First-principles data

compound; case; theory; remark; result
[Ru(C3H6NO2)(H2O)4]²⁺ dissolved in water; "octahedral, doublet, ligand bound by 1 amine N and 1 carboxyl O; ligand, in any protonation state: β-alaninate"; B3LYP-D4/C-PCM with 12 explicit outer waters; -; "average Ru–O bond distance for coordinated carboxy groups 2.013 angstrom; dav(Ru–N_amine) 2.071 angstrom; mean Ru–O(aqua) distance 2.074 angstrom; number of H-bonds donated by the solute to the outer waters 9; number of solute–outer water hydrogen bonds with the solute as acceptor 3"
aqueous-phase [Ru(C6H6NO6)(H2O)2]; "octahedral, doublet, ligand bound by 1 amine N and 3 carboxyl O; ligand, in any protonation state: nitrilotriacetate"; B3LYP-D4/C-PCM with 12 explicit outer waters; -; "average Ru–O bond distance for coordinated carboxy groups 2.014 angstrom; dav(Ru–N_amine) 2.059 angstrom; mean Ru–O(aqua) distance 2.128 angstrom; number of H-bonds donated by the solute to the outer waters 4; number of solute–outer water hydrogen bonds with the solute as acceptor 6"
aqueous-phase [Ru(C4H4O6)(H2O)3]; "octahedral, singlet, ligand bound by 1 alcohol OH and 2 carboxyl O, protonated at alcohol O and coordinated alcohol O; ligand, in any protonation state: L-tartrate"; B3LYP-D4/C-PCM with 12 explicit outer waters; a structure keeps a stray imaginary mode; "average Ru–O bond distance for coordinated carboxy groups 2.097 angstrom; mean bond length from Ru to the ligand's alcohol OH 2.134 Å; mean Ru–O(aqua) distance 2.156 angstrom; number of H-bonds donated by the solute to the outer waters 7; number of solute–outer water hydrogen bonds with the solute as acceptor 6"